{"formula": "Cs2BiSb", "sg": "#19", "xc": "Boltzmann equation in the hybrid HSE06", "HSE06 BTE fraction of phonon thermal conductivity arising from intermode tunneling at 300 K [%]": 36.85, "ratio of largest to smallest principal lattice thermal conductivity at 300 K from the phonon Boltzmann equation at the HSE06 level": 2.09, "HSE06-BTE phonon thermal conductivity at 300 K, minimised over all directions [W/m-K]": 0.13, "average phonon linewidth-to-frequency ratio at 300 K from the Boltzmann transport equation with HSE06 [%]": 6.20, "κl,avg (HSE06, T = 300 K) [W/m-K]": 0.18}